Crystal & Symmetry & Method & Result \\
\hline
Ca3Fe2Si4O14 & C2/c & r²SCAN+U & 3d-projected electron count per Fe site in the occupied bands 5.6; occupied Fe 3d band center relative to the valence band maximum -5.99 eV; 3p-projected electron count per Si site in the occupied bands 0.9; occupied Si 3p band center relative to the valence band maximum -5.77 eV; 2p-projected electron count per O site in the occupied bands 5.2; occupied O 2p band center relative to the valence band maximum -3.82 eV \\
BaZn2GaP & I4mm & r²SCAN & 5p-projected electron count per Ba site in the occupied bands 6.0; band center ε_5p − E$_F$ of occupied Ba states -13.87 eV; 3d-projected electron count per Zn site in the occupied bands 10; band center ε_3d − E$_F$ of occupied Zn states -7.72 eV; 4s-projected electron count per Ga site in the occupied bands 1.5; band center ε_4s − E$_F$ of occupied Ga states -6.86 eV \\
ThZrGe$_2$O$_8$ & I$\bar{4}$m2, tetragonal & r²SCAN & 6d-projected electron count per Th site in the occupied bands 1.3; occupied Th 6d band center relative to the valence band maximum -3.01 eV; 5f-projected electron count per Th site in the occupied bands 0.6; occupied Th 5f band center relative to the valence band maximum -1.93 eV; 4d-projected electron count per Zr site in the occupied bands 1.7; occupied Zr 4d band center relative to the valence band maximum -3.12 eV \\
CdScNpO6 & P-31c & r²SCAN & 4d-projected electron count per Cd site in the occupied bands 9.9; occupied Cd 4d band center relative to the valence band maximum -6.31 eV; 3d-projected electron count per Sc site in the occupied bands 1.1; occupied Sc 3d band center relative to the valence band maximum -2.42 eV; 6d-projected electron count per Np site in the occupied bands 1.7; occupied Np 6d band center relative to the valence band maximum -3.44 eV \\
Ba$_8$PtGa$_2$ & C2/m, monoclinic & r²SCAN & 4p-projected electron count per Ga site in the occupied bands 3.5; band center ε_4p − E$_F$ of occupied Ga states -0.73 eV \\
MgPd$_4$Sn$_3$ & I4/mmm, tetragonal & r²SCAN & 4d-projected electron count per Pd site in the occupied bands 9.5; band center ε_4d − E$_F$ of occupied Pd states -3.42 eV; 5s-projected electron count per Sn site in the occupied bands 1.4; band center ε_5s − E$_F$ of occupied Sn states -7.80 eV; 5p-projected electron count per Sn site in the occupied bands 2.7; band center ε_5p − E$_F$ of occupied Sn states -3.94 eV \\
lead tetroxide & Pbam, orthorhombic & r²SCAN & 6s-projected electron count per Pb site in the occupied bands 1.5; occupied Pb 6s band center relative to the valence band maximum -6.49 eV; 6p-projected electron count per Pb site in the occupied bands 1.0; occupied Pb 6p band center relative to the valence band maximum -3.25 eV; 2p-projected electron count per O site in the occupied bands 4.9; occupied O 2p band center relative to the valence band maximum -2.61 eV \\
Cs$_2$CaIBr$_3$ & Immm, orthorhombic & r²SCAN+rVV10 & 5p-projected electron count per Cs site in the occupied bands 6.0; occupied Cs 5p band center relative to the valence band maximum -6.79 eV; 5p-projected electron count per I site in the occupied bands 5.7; occupied I 5p band center relative to the valence band maximum -0.93 eV; 4p-projected electron count per Br site in the occupied bands 5.8; occupied Br 4p band center relative to the valence band maximum -0.84 eV \\
Hf$_3$NiBe$_2$Al$_3$ & P$\bar{6}$2m, hexagonal & r²SCAN & 5d-projected electron count per Hf site in the occupied bands 3.0; band center ε_5d − E$_F$ of occupied Hf states -2.39 eV; 3d-projected electron count per Ni site in the occupied bands 8.8; band center ε_3d − E$_F$ of occupied Ni states -2.80 eV; 3p-projected electron count per Al site in the occupied bands 2.3; band center ε_3p − E$_F$ of occupied Al states -3.52 eV \\
SrMgAgAl$_2$ & Imm2, orthorhombic & r²SCAN & 4d-projected electron count per Ag site in the occupied bands 9.8; band center ε_4d − E$_F$ of occupied Ag states -5.32 eV; 3p-projected electron count per Al site in the occupied bands 2.8; band center ε_3p − E$_F$ of occupied Al states -2.14 eV \\
Zr$_2$TiAu & Ama2, orthorhombic & r²SCAN & 4d-projected electron count per Zr site in the occupied bands 3.2; band center ε_4d − E$_F$ of occupied Zr states -1.49 eV; 3d-projected electron count per Ti site in the occupied bands 2.8; band center ε_3d − E$_F$ of occupied Ti states -1.01 eV; 5d-projected electron count per Au site in the occupied bands 9.4; band center ε_5d − E$_F$ of occupied Au states -5.23 eV \\
BaCmCl5 & C2/c & r²SCAN+rVV10 & 5p-projected electron count per Ba site in the occupied bands 6.0; occupied Ba 5p band center relative to the valence band maximum -11.18 eV; Cm 6d orbital occupancy per atom 1.7; Cm 5f orbital occupancy per atom 7.1; ε_5f − E$_{VBM}$ (Cm, occupied states) -1.62 eV; 3p-projected electron count per Cl site in the occupied bands 5.5 \\
Sc2TaPt9 & P4/mmm & r²SCAN & 3d-projected electron count per Sc site in the occupied bands 1.8; band center ε_3d − E$_F$ of occupied Sc states -3.26 eV; 5d-projected electron count per Ta site in the occupied bands 3.7; band center ε_5d − E$_F$ of occupied Ta states -4.21 eV; 5d-projected electron count per Pt site in the occupied bands 9.0; band center ε_5d − E$_F$ of occupied Pt states -3.66 eV \\
ZnCoF$_5$ & P$\bar{1}$, triclinic & r²SCAN+U & 3d-projected electron count per Zn site in the occupied bands 9.9; occupied Zn 3d band center relative to the valence band maximum -3.14 eV; 3d-projected electron count per Co site in the occupied bands 6.6; occupied Co 3d band center relative to the valence band maximum -4.80 eV; 2p-projected electron count per F site in the occupied bands 5.7; occupied F 2p band center relative to the valence band maximum -2.79 eV \\
V$_2$RhGa & I4/mmm, tetragonal & r²SCAN & 3d-projected electron count per V site in the occupied bands 3.9; band center ε_3d − E$_F$ of occupied V states -1.62 eV; 4d-projected electron count per Rh site in the occupied bands 8.3; band center ε_4d − E$_F$ of occupied Rh states -3.26 eV; 4s-projected electron count per Ga site in the occupied bands 1.1; band center ε_4s − E$_F$ of occupied Ga states -7.52 eV \\
Ba2Ag(PO4)2 & C2/m & r²SCAN & 4d-projected electron count per Ag site in the occupied bands 9.4; occupied Ag 4d band center relative to the valence band maximum -3.25 eV; 5p-projected electron count per Ba site in the occupied bands 5.9; occupied Ba 5p band center relative to the valence band maximum -10.78 eV; 3p-projected electron count per P site in the occupied bands 1.0; occupied P 3p band center relative to the valence band maximum -5.29 eV \\